Simulation summary

Cs2SnF6 (P-3m1)
functional: r2SCAN
atomic volume: 19.3 Å³/atom

AlN (P42/mnm), -1% biaxial strain in the (110) plane
functional: r2SCAN
cell parameter a: 5.271 Å
length of lattice vector c: 3.067 Å
crystallographic density Dx: 3.195 g cm⁻³
mean NN distance: 1.851 Å
minimum distance from N to its nearest neighbors: 1.847 Å
d_max from N to its first coordination shell: 1.903 Å
measured: unstrained AlN (wurtzite, P63mc): density = 3.25 g/cm³ (300 K)

ordered In0.5Ga0.5P0.75As0.25 (R3m)
functional: HISS
atomic volume: 23.2 Å³/atom

LiZn2AlS4 (I-42m)
functional: PET-MAD-S 1.6+D3(BJ) (machine-learned potential)
atomic volume: 19.2 Å³/atom